formula & case & functional & remark & result \\
\hline
amorphous gallium-zinc oxide (1:5 Ga:Zn) & Zn atom (bonded to 4 O; 3.67 Å from the defect) (the lower in coupling of 2 such) at an O vacancy (charge +2; the missing O was bonded to 2 Ga and 1 Zn; nearest metals Ga at 1.9 Å, Zn at 2.2 Å, Zn at 3.3 Å, Zn at 3.5 Å and Zn at 3.5 Å) & HSE06 on r2SCAN geometries & such values missed their lab check; a learned potential made the glass; includes a lasting rearrangement of the glass & ⁶⁷Zn quadrupole coupling constant (C_Q) -21.0 MHz \\
amorphous gallium-zinc oxide (1:2 Ga:Zn) & Zn atom (bonded to 4 O; 2.40 Å from the defect) at an O vacancy (charge +2; the missing O was bonded to 1 Ga and 3 Zn; nearest metals Ga at 2.1 Å, Zn at 2.4 Å, Zn at 2.4 Å, Zn at 2.6 Å and Zn at 3.3 Å) & LAK on r2SCAN geometries & such values missed their lab check; a learned potential made the glass; includes a lasting rearrangement of the glass & ⁶⁷Zn quadrupole coupling constant (C_Q) 15.2 MHz \\
amorphous indium-zinc oxide (1:5 In:Zn) & Zn atom (bonded to 4 O at 1.90 to 2.12 Å), quenched, defect-free, sample ID 6 & HSE06 on r2SCAN geometries & such values missed their lab check; a learned potential made the glass & ⁶⁷Zn quadrupole coupling constant (C_Q) -26.2 MHz \\
a-In–Ga–Zn–O with cation ratio In:Ga:Zn = 3:1:2 & Zn atom (bonded to 3 O and 1 H; to 4 O without the defect; 1.88 Å from the defect) at an O vacancy holding two H (charge +2; as one H on metal and a hydroxyl; the missing O was bonded to 1 In and 2 Zn; nearest metals Zn at 1.9 Å, Zn at 2.0 Å, In at 2.1 Å, In at 3.3 Å and Ga at 3.4 Å) & r2SCAN & such values missed their lab check; a learned potential made the glass & ⁶⁷Zn quadrupole coupling constant (C_Q) 19.0 MHz; EFG asymmetry parameter η 0.79 \\
amorphous In-Ga-Zn oxide (In:Ga:Zn = 3:2:1) & Zn atom (bonded to 5 O; to 4 O without the defect; 2.27 Å from the defect) at interstitial H (charge +1; as a hydroxyl; nearest metals Zn at 2.3 Å, Ga at 2.4 Å, In at 2.6 Å, Ga at 3.0 Å and In at 3.0 Å) & r2SCAN & such values missed their lab check; a learned potential made the glass & ⁶⁷Zn quadrupole coupling constant (C_Q) -11.7 MHz; EFG asymmetry parameter η 0.31 \\
amorphous In-Zn oxide (In:Zn = 1:2) & Zn atom (bonded to 4 O; 3.30 Å from the defect) at interstitial H (charge -1; as H on metal; nearest metals Zn at 1.6 Å, Zn at 1.8 Å, Zn at 2.5 Å, In at 2.9 Å and Zn at 3.3 Å) & HSE06 on r2SCAN geometries & such values missed their lab check; a learned potential made the glass; usually not the lowest form at this charge & ⁶⁷Zn quadrupole coupling constant (C_Q) -13.9 MHz \\
a-In–Ga–Zn–O with cation ratio In:Ga:Zn = 1:1:2 & Zn atom (bonded to 4 O; 3.08 Å from the defect) at interstitial H (charge +1; as a hydroxyl; nearest metals Ga at 2.4 Å, Zn at 2.5 Å, Ga at 2.7 Å, Zn at 2.8 Å and In at 2.9 Å) & r2SCAN & such values missed their lab check; a learned potential made the glass & ⁶⁷Zn quadrupole coupling constant (C_Q) 20.4 MHz; EFG asymmetry parameter η 0.72 \\
a-In–Ga–Zn–O with cation ratio In:Ga:Zn = 2:1:2 & Zn atom (neighbours O at 1.92, 1.97 and 2.14 Å; H at 1.61 Å; nearest metal Ga at 2.97 Å; 1.61 Å from the defect) at an O vacancy holding one H (charge -1; as H on metal; the missing O was bonded to 1 In, 1 Ga and 1 Zn; nearest metals Ga at 1.5 Å, Zn at 1.9 Å, In at 2.0 Å, Zn at 3.4 Å and Zn at 3.7 Å) & r2SCAN & such values missed their lab check; a learned potential made the glass; it may ionize in a larger cell; metals trap two of the electrons, and in HSE06 such forms are almost never as stable as charge +1 & ⁶⁷Zn quadrupole coupling constant (C_Q) 28.1 MHz; EFG asymmetry parameter η 0.35 \\
amorphous In-Ga-Zn oxide (In:Ga:Zn = 1:1:4) & Zn atom (bonded to 4 O; 3.89 Å from the defect) at an O vacancy (charge +2; the missing O was bonded to 4 Zn; nearest metals Zn at 1.9 Å, Zn at 2.0 Å, Zn at 2.2 Å, Zn at 2.5 Å and Zn at 3.4 Å) & HSE06 on r2SCAN geometries & such values missed their lab check; a learned potential made the glass; includes a lasting rearrangement of the glass & ⁶⁷Zn quadrupole coupling constant (C_Q) 12.1 MHz \\
a-In–Ga–Zn–O with cation ratio In:Ga:Zn = 1:3:6 & Zn atom (bonded to 4 O; 3.98 Å from the defect) at an O vacancy (charge 0; the missing O was bonded to 1 Ga and 3 Zn; nearest metals Ga at 1.4 Å, Zn at 1.7 Å, Zn at 1.8 Å, Zn at 2.5 Å and Zn at 3.5 Å) & HSE06 on r2SCAN geometries & such values missed their lab check; a learned potential made the glass & ⁶⁷Zn quadrupole coupling constant (C_Q) 13.7 MHz \\
amorphous gallium-zinc oxide (1:1 Ga:Zn) & Zn atom (bonded to 5 O; 2.75 Å from the defect) at interstitial H (charge -1; as H on metal; nearest metals Zn at 1.7 Å, Ga at 1.8 Å, Zn at 2.6 Å, Ga at 2.7 Å and Zn at 2.7 Å) & HSE06 on r2SCAN geometries & such values missed their lab check; a learned potential made the glass; usually not the lowest form at this charge; the sign means little, as η is near 1 & ⁶⁷Zn quadrupole coupling constant (C_Q) 13.1 MHz \\
a-In–Ga–Zn–O with cation ratio In:Ga:Zn = 1:3:2 & Zn atom (bonded to 4 O; 2.63 Å from the defect) at interstitial H (charge +1; as a hydroxyl; nearest metals Zn at 2.2 Å, Zn at 2.4 Å, In at 2.6 Å, Zn at 2.6 Å and Ga at 2.9 Å) & LAK on r2SCAN geometries & such values missed their lab check; a learned potential made the glass & ⁶⁷Zn quadrupole coupling constant (C_Q) 36.2 MHz \\
amorphous InGaZnO4 (a-InGaZnO4) & Zn atom (neighbours O at 1.92, 1.95 and 2.16 Å; H at 1.58 Å; nearest metal Ga at 2.84 Å; 1.58 Å from the defect) at an O vacancy holding one H (charge -1; as H on metal; the missing O was bonded to 2 Ga and 1 Zn; nearest metals Ga at 1.5 Å, Ga at 1.5 Å, Zn at 2.0 Å, Zn at 3.8 Å and In at 3.8 Å) & LAK on r2SCAN geometries & such values missed their lab check; a learned potential made the glass; metals trap two of the electrons, and in HSE06 such forms are almost never as stable as charge +1 & ⁶⁷Zn quadrupole coupling constant (C_Q) 35.4 MHz; EFG asymmetry parameter η 0.41 \\
a-In–Ga–Zn–O with cation ratio In:Ga:Zn = 2:1:3 & Zn atom (bonded to 4 O; 2.70 Å from the defect) at an O vacancy holding two H (charge +2; as one H on metal and a hydroxyl; the missing O was bonded to 1 Ga and 3 Zn; nearest metals Zn at 1.9 Å, Zn at 2.0 Å, Zn at 2.3 Å, Ga at 3.1 Å and Zn at 3.4 Å) & HSE06 on r2SCAN geometries & such values missed their lab check; a learned potential made the glass & ⁶⁷Zn quadrupole coupling constant (C_Q) -22.4 MHz \\
amorphous indium-zinc oxide (1:3 In:Zn) & Zn atom (bonded to 4 O at 1.88 to 2.02 Å), quenched, defect-free, sample ID 5 & HSE06 on r2SCAN geometries & such values missed their lab check; a learned potential made the glass & ⁶⁷Zn quadrupole coupling constant (C_Q) 24.4 MHz \\
a-In–Ga–Zn–O with cation ratio In:Ga:Zn = 1:2:1 & Zn atom (bonded to 4 O; 3.24 Å from the defect) at an O vacancy holding one H (charge -1; as H on metal; the missing O was bonded to 1 In, 1 Ga and 1 Zn; nearest metals Ga at 1.6 Å, Zn at 1.7 Å, In at 2.5 Å, Zn at 3.2 Å and Ga at 3.2 Å) & r2SCAN & such values missed their lab check; a learned potential made the glass; metals trap two of the electrons, and in HSE06 such forms are almost never as stable as charge +1 & ⁶⁷Zn quadrupole coupling constant (C_Q) 26.6 MHz; EFG asymmetry parameter η 0.06 \\